Calculated properties

Formula, Symmetry, System, Method, Result
SrRh2Ga2, No. 70, -, HSE06 with spin–orbit coupling, "undoped conductivity over relaxation time (a, 300 K) 0.42 ×10¹⁸ per Ω m s; undoped conductivity over relaxation time (a, 600 K) 3.0 ×10¹⁸ per Ω m s; undoped conductivity over relaxation time (a, 900 K) 10 ×10¹⁸ per Ω m s; undoped conductivity over relaxation time (b, 300 K) 0.94 ×10¹⁸ per Ω m s; undoped conductivity over relaxation time (b, 600 K) 4.6 ×10¹⁸ per Ω m s; undoped conductivity over relaxation time (b, 900 K) 12 ×10¹⁸ per Ω m s"
half-Heusler TiCoAs, -, for T = 300 K, r²SCAN, frequency below which heat is carried (50%) 135 cm-1; frequency below which heat is carried (90%) 229 cm-1
KNaSe, No. 62, -, r2SCAN+rVV10, formation energy -1.32 eV per atom
SrCuScTe2Se, Cmcm, at 600 K, r2SCAN+rVV10, lattice thermal conductivity within one 100 nm grain (a) 1.4 W/(m K); lattice thermal conductivity within one 100 nm grain (b) 0.71 W/(m K); lattice thermal conductivity within one 100 nm grain (c) 1.0 W/(m K)